crystal; space group; theory; result
EuHfO3Cl; C2/m; r2SCAN; magnetisation 0.69 T
CaPtGeSi; Cmcm; r2SCAN; volume 19.4 Å³ per atom
NiRh7; Fm-3m; r2SCAN; states at the Fermi level 1.07 per eV per atom
Rb3La2HoTe6; C2/m; r²SCAN+rVV10; "electron mass (along b) 0.52 m_e; electron mass (at 2° from a) 0.53 m_e; electron mass (at 2° from the normal to the ab plane) 0.71 m_e"
vacancy-ordered double perovskite Rb2ZrCl6; -; r²SCAN+rVV10; "mean Bader basin volume (Rb) 27.7 Å³; mean Bader basin volume (Zr) 11.4 Å³; mean Bader basin volume (Cl) 31.2 Å³"
La6Fe9Al4As; I4/mcm; r2SCAN; "mean Bader charge (La) 0.97 e; mean Bader charge (Fe) -0.55 e; mean Bader charge (Al) 0.24 e; mean Bader charge (As) -1.87 e"
Cd2SnBr6; C2/m; r²SCAN+rVV10; "hole density of states mass 3.7 m_e; effective density of valence states at 300 K 1.8e+20 per cm³; distance to the next valence band 1.16 eV"
BaNi2S3; Cmcm; HSE06; calculated band gap 1.43 eV
Zr3Ru2Au; P4/mmm; r2SCAN; "colour CIELAB (L*) 76; colour CIELAB (a*) 3; colour CIELAB (b*) 6; colour CIELAB (C*) 6"
RbAg2Hg2F7; Immm; r2SCAN; "hole mass (along b) 0.84 m_e; hole mass (along a) 3.3 m_e"
Th3PN6; Cmc21; r2SCAN; net spin moment (with spin-orbit coupling) 0.00 μB per formula unit
Hf8Fe2Pt; C2/m; r2SCAN; volume 19.4 Å³ per atom